Computed values

| Crystal | Symmetry | Case | Method | Remark | Result |
|---|---|---|---|---|---|
| Cu2InAlO4 | P-3m1, no. 164 | - | SCAN | doubtful | harmonic average of the effective mass of holes over crystal directions 3.193 mₑ |
| Pb2ZrSnO6 | Pmm2 | on the lattice of Pb2TiSnO6 | DFT (PBEsol) | - | harmonic average of the effective mass of holes over crystal directions 0.532 mₑ |
| Co7Ru | Im-3m | - | DFT (PBE) | - | magnetization M 1.7 μB per atom |
| MgCdZn2Se4 | Pm, no. 6 | - | PET-MAD-S 1.6+D3(BJ) (machine-learned potential) | without LO-TO splitting | highest optical phonon frequency at Γ 304 cm⁻¹ |
| Al2AsSb | R3m, no. 160 | - | DFT (PBEsol) | - | length of lattice vector a 4.182 Å; length of lattice vector c 41.07 Å; theoretical density 4.014 g/cm3; mean nearest-neighbour (NN) spacing 2.526 Å |
| germanium carbide | Imm2, no. 44 | - | rev-vdW-DF2 | - | heat of formation 0.8 eV per atom |
| CaMgNH | I41md, no. 109 | -0.75% biaxial strain parallel to (100) | r2SCAN0 | - | computed band gap 3.6 eV |
| Co4InP | P-6m2, no. 187 | constrained to the Co4GeP lattice | DFT (PBE) | - | mean nearest-neighbour (NN) spacing 2.288 Å; average nearest-neighbor distance at the 11-coordinate In site 2.491 Å |